Calculated properties

DFT (r2SCAN) predicts that hexagonal Sr₂Au₆Ge₃ (P6̄2m) has a mean Bader basin volume (Sr) of 18.5 Å³, a mean Bader basin volume (Au) of 24.8 Å³ and a mean Bader basin volume (Ge) of 18.1 Å³.
r²SCAN+rVV10 shifted to the HSE06 gap predicts that monoclinic HgSb₂S₄ (C2/m) has a refractive index at 589 nm (perpendicular to the ab plane) of 3.40, a refractive index at 589 nm (along a) of 3.78 and a refractive index at 589 nm (along b) of 3.95.
DFT (r2SCAN) predicts that monoclinic BaNb₃O₇N (Cm) has a shear modulus of 39.0 GPa, a Young's modulus of 106 GPa, a Poisson ratio of 0.35, a density of 5.02 g/cm³, a hydrostatic bulk modulus of 116 GPa and a universal anisotropy index of 0.81.
DFT (r2SCAN) predicts that monoclinic Ce₂Tc₂Ge₂C (C2/m) has an electrons per atom (filled shells, Ce 5d) of 2.1, an electrons per atom (filled shells, Ce 4f) of 1.1, a band centre from the Fermi level (filled shells, Ce 4f) of -0.34 eV, an electrons per atom (filled shells, Tc 4d) of 6.1, a band centre from the Fermi level (filled shells, Tc 4d) of -2.44 eV and an electrons per atom (filled shells, Ge 4s) of 1.3.
DFT (r2SCAN) predicts that La4Ag (I4/mmm) has a formation energy of -0.13 eV per atom.
DFT (r2SCAN) predicts that tetragonal Sr₂Ta₂O₅N (P4/mmm) has a quadrupole coupling size (N) of 1.71 MHz and a highest NQR line (N) of 1.28 MHz.
DFT (r2SCAN) gives orthorhombic Ti₂CuZn₃ (Fmmm) an electrons per atom (filled shells, Ti 3d) of 3.2, a band centre from the Fermi level (filled shells, Ti 3d) of -1.59 eV, an electrons per atom (filled shells, Cu 3d) of 9.7, a band centre from the Fermi level (filled shells, Cu 3d) of -3.31 eV, an electrons per atom (filled shells, Zn 3d) of 9.9 and a band centre from the Fermi level (filled shells, Zn 3d) of -7.42 eV.
r²SCAN+rVV10 gives orthorhombic Ag₂CuBr₂Cl (Cmc2₁) a formation energy of -0.45 eV per atom.
r²SCAN+rVV10 shifted to the HSE06 gap gives monoclinic Rb₃La₂HoTe₆ (C2/m) (remark: 4f levels left out) a calculated onset above band gap of 0.62 eV, an onset of direct absorption at 10 per μm of 2.89 eV, a direct absorption at 589 nm of 0.00 per μm and an efficiency of an ideal solar cell 0.5 μm thick by direct absorption of 5.9 %.
DFT (r2SCAN) gives FrLiSO3·2H2O (Cm) a volume of 13.0 Å³ per atom.
r²SCAN+rVV10 gives cubic La₆CBi₂N (Fm3̄m) an absorption of a small sphere in water (400 to 700 nm) of 16 μm²/μm³ and an absorption of a small sphere in water (700 to 1350 nm) of 12 μm²/μm³.
DFT (r2SCAN) predicts that monoclinic TaV₆Mo₂ (C2/m) has a volume of 14.3 Å³ per atom.
DFT (r2SCAN) predicts that rhombohedral Li₆Pt₂Cu (R3̄m) has a permittivity at 633 nm (ε1) of -3.9 and a permittivity at 633 nm (ε2) of 7.7.
DFT (r2SCAN) gives La2RhCu3Ge4 (P-4m2) an electrons per atom (filled shells, Cu 3d) of 9.7, a band centre from the Fermi level (filled shells, Cu 3d) of -3.52 eV, an electrons per atom (filled shells, Ge 4s) of 1.4, a band centre from the Fermi level (filled shells, Ge 4s) of -8.74 eV, an electrons per atom (filled shells, Ge 4p) of 3.0 and a band centre from the Fermi level (filled shells, Ge 4p) of -3.12 eV.
r²SCAN+rVV10 gives monoclinic SrRhPdBi₂ (P2₁/m) a states at the Fermi level of 0.57 per eV per atom.
DFT (r2SCAN) predicts that Sc3Cu4Sn2Si2 (Immm) has a formation energy of -0.51 eV per atom.